Heusler Cu2ZrAl (space group Fm-3m), (110) surface by r²SCAN+rVV10 → work function 4.45 eV
La3PbO(111) (space group Pm-3m) by r²SCAN+rVV10 → work function 3.25 eV
Zn3Al(112) (space group I4/mmm) by r²SCAN+rVV10 → work function 4.18 eV
LiSn3(211) (space group I4/mmm) by r²SCAN+rVV10 → work function 4.10 eV
W2OsB2(010) (space group Pnnm) by r²SCAN+rVV10 → work function 5.21 eV
Heusler LiNi2Ge (space group Fm-3m), (110) surface, no spin by DFT-r2SCAN → work function 4.04 eV
Sc2Au2Sn (space group P4/mbm), (210) surface by DFT-r2SCAN → work function 4.33 eV
Pa3Al(112) (space group I4/mmm) by r²SCAN+rVV10 → work function 3.69 eV
ZrCu2Zn(221) (space group Fm-3m) by r²SCAN+rVV10 → work function 3.60 eV
ThCr2Si2-type SrCo2Si2(001) (space group I4/mmm), NM calculation by r²SCAN+rVV10 → work function 1.96 eV
Sc2Au(013) (space group Pnma) by DFT-r2SCAN → work function 3.63 eV
LaMg2Si2(110) (space group P4/mmm) by DFT-r2SCAN → work function 3.70 eV
SrIr2Si2(001) (space group I4/mmm) by r²SCAN+rVV10 → work function 1.75 eV
ZrAu2Zn(331) (space group Fm-3m) by r²SCAN+rVV10 → work function 4.46 eV
ScIn3(111) (space group I4/mmm) by r²SCAN+rVV10 → work function 3.98 eV
Ca2MgIr2(101) (space group Immm) by DFT-r2SCAN → work function 2.84 eV
Lu2Ir2Al(112) (space group Immm) by DFT-r2SCAN → work function 3.82 eV
Sc2Au3 (space group I4/mmm), (105) surface by DFT-r2SCAN → work function 4.01 eV
Heusler ScAu2In(110) by DFT-PBEsol → work function 4.25 eV
Y2Ir2Cd (space group Immm), (101) surface by DFT-r2SCAN → work function 3.27 eV
CeOs2B2(111) (space group Fddd) by r²SCAN+rVV10 → work function 3.18 eV
Sc3GaO (space group Pm-3m), (110) surface by r²SCAN+rVV10 → work function 2.95 eV
Ni(110) by r²SCAN+rVV10 → work function 4.57 eV; vs experiment: work function 5.04 eV (fcc, single crystal, (110) face, photoemission)
LiIrIn2(111) (space group Fm-3m) by DFT-r2SCAN → work function 3.60 eV